Computed values

a-InGaZnO4 (low density, 4.75 g/cc), O atom (neighbours Zn at 1.97 Å (which has 3 O), Zn at 2.04 Å (4 O), In at 2.20 Å (6 O), In at 2.25 Å (6 O); 3.54 Å from the defect) at an O vacancy holding one H (charge 0; as H on metal; the missing O was bonded to 1 In, 1 Ga and 1 Zn; nearest metals In at 1.8 Å, Zn at 2.0 Å, Ga at 2.3 Å, In at 3.7 Å and Zn at 4.1 Å)
functional: LAK on r2SCAN geometries
remark: not checked against measurements; a learned potential made the glass; this form is never the stable one in HSE06
isotropic ¹⁷O hyperfine coupling: -19.9 MHz
principal ¹⁷O hyperfine value (smallest in size): -15.3 MHz
principal ¹⁷O hyperfine value (middle in size): -15.4 MHz
principal ¹⁷O hyperfine value (largest in size): -28.9 MHz